Calculated properties

When gaseous GaCpMe2 (name: (cyclopentadienyl)dimethylgallium) is calculated with ωB97M-V//ωB97X-D3(BJ), the Ga 4p character of the added electron's orbital in the geometry-optimised anion is 48 %, the Ga 4s character of the added electron's orbital in the geometry-optimised anion is 18 %, the C 2p character of the added electron's orbital in the geometry-optimised anion is 17 %, the H 1s character of the added electron's orbital in the geometry-optimised anion is 6 %, the portion of the geometry-optimised anion's extra-electron orbital falling outside the shells occupied in the free atoms is 8 % and the rms radius of the anion orbital holding the extra electron after geometry relaxation is 2.4 Å.